Calculated properties

Task: estimate the rVV10 result for ScGe2SbTe5 (P3m1).
Answer: lattice constant a 4.285 Å, lattice constant c 17.27 Å, density 5.745 g/cm³ and mean distance to the nearest neighbour 2.964 Å